First-principles data

gaseous (CF3)2CO, name: hexafluoroacetone | binary-encounter-Bethe (BEB) theory on G0W0 levels//ωB97X-D3(BJ) (remark: not checked against measurements) | Maxwell-averaged electron ionisation rate coefficient ⟨σv⟩ at Te = 2 eV: 3e-17 m³/s | Maxwell-averaged electron ionisation rate coefficient ⟨σv⟩ at Te = 3 eV: 4.6e-16 m³/s | Maxwell-averaged electron ionisation rate coefficient ⟨σv⟩ at Te = 5 eV: 5.4e-15 m³/s | Maxwell-averaged electron ionisation rate coefficient ⟨σv⟩ at Te = 10 eV: 4.6e-14 m³/s
gaseous ZnF(OH), name: fluoro(hydroxo)zinc | binary-encounter-Bethe (BEB) theory on G0W0 levels//ωB97X-D3(BJ) (remark: not checked against measurements) | Maxwell-averaged electron ionisation rate coefficient ⟨σv⟩ at Te = 2 eV: 5e-17 m³/s | Maxwell-averaged electron ionisation rate coefficient ⟨σv⟩ at Te = 3 eV: 5.7e-16 m³/s | Maxwell-averaged electron ionisation rate coefficient ⟨σv⟩ at Te = 5 eV: 4.8e-15 m³/s | Maxwell-averaged electron ionisation rate coefficient ⟨σv⟩ at Te = 10 eV: 3.1e-14 m³/s
gaseous Fe(CO)3(NCMe), name: (acetonitrile)tricarbonyliron | binary-encounter-Bethe (BEB) theory on Hartree-Fock orbitals with an ωB97M-V threshold (remark: not checked against measurements) | Maxwell-averaged electron ionisation rate coefficient ⟨σv⟩ at Te = 2 eV: 7.3e-16 m³/s | Maxwell-averaged electron ionisation rate coefficient ⟨σv⟩ at Te = 3 eV: 3.7e-15 m³/s | Maxwell-averaged electron ionisation rate coefficient ⟨σv⟩ at Te = 5 eV: 1.9e-14 m³/s
gaseous acnac, name: the neutral radical of the 4-methylamino-3-penten-2-onato ligand | binary-encounter-Bethe (BEB) theory on G0W0 levels//ωB97X-D3(BJ) (remark: not checked against measurements) | Maxwell-averaged electron ionisation rate coefficient ⟨σv⟩ at Te = 2 eV: 4e-16 m³/s | Maxwell-averaged electron ionisation rate coefficient ⟨σv⟩ at Te = 3 eV: 3.3e-15 m³/s | Maxwell-averaged electron ionisation rate coefficient ⟨σv⟩ at Te = 5 eV: 2.2e-14 m³/s | Maxwell-averaged electron ionisation rate coefficient ⟨σv⟩ at Te = 10 eV: 1.2e-13 m³/s
gaseous Hf(SH)3, name: tris(sulfanyl)hafnium | binary-encounter-Bethe (BEB) theory on G0W0 levels//ωB97X-D3(BJ) (remark: not checked against measurements) | Maxwell-averaged electron ionisation rate coefficient ⟨σv⟩ at Te = 2 eV: 9.9e-16 m³/s | Maxwell-averaged electron ionisation rate coefficient ⟨σv⟩ at Te = 3 eV: 6.5e-15 m³/s | Maxwell-averaged electron ionisation rate coefficient ⟨σv⟩ at Te = 5 eV: 3.5e-14 m³/s | Maxwell-averaged electron ionisation rate coefficient ⟨σv⟩ at Te = 10 eV: 1.5e-13 m³/s
gaseous ReOBr, name: bromooxorhenium | binary-encounter-Bethe (BEB) theory on G0W0 levels//ωB97X-D3(BJ) (remark: not checked against measurements) | Maxwell-averaged electron ionisation rate coefficient ⟨σv⟩ at Te = 2 eV: 5.1e-16 m³/s | Maxwell-averaged electron ionisation rate coefficient ⟨σv⟩ at Te = 3 eV: 3.5e-15 m³/s | Maxwell-averaged electron ionisation rate coefficient ⟨σv⟩ at Te = 5 eV: 2e-14 m³/s | Maxwell-averaged electron ionisation rate coefficient ⟨σv⟩ at Te = 10 eV: 9e-14 m³/s
gaseous GeHF, name: fluorogermylene | binary-encounter-Bethe (BEB) theory on G0W0 levels//ωB97X-D3(BJ) (remark: not checked against measurements) | Maxwell-averaged electron ionisation rate coefficient ⟨σv⟩ at Te = 2 eV: 1.6e-16 m³/s | Maxwell-averaged electron ionisation rate coefficient ⟨σv⟩ at Te = 3 eV: 1.2e-15 m³/s | Maxwell-averaged electron ionisation rate coefficient ⟨σv⟩ at Te = 5 eV: 7.3e-15 m³/s | Maxwell-averaged electron ionisation rate coefficient ⟨σv⟩ at Te = 10 eV: 3.6e-14 m³/s
gaseous CoMe(CO)3, name: tricarbonyl(methyl)cobalt | binary-encounter-Bethe (BEB) theory on Hartree-Fock orbitals with an ωB97M-V threshold (remark: not checked against measurements; its ionization threshold is unsure; a ground state's spin is unsure) | Maxwell-averaged electron ionisation rate coefficient ⟨σv⟩ at Te = 2 eV: 3.4e-16 m³/s | Maxwell-averaged electron ionisation rate coefficient ⟨σv⟩ at Te = 3 eV: 2.3e-15 m³/s | Maxwell-averaged electron ionisation rate coefficient ⟨σv⟩ at Te = 5 eV: 1.4e-14 m³/s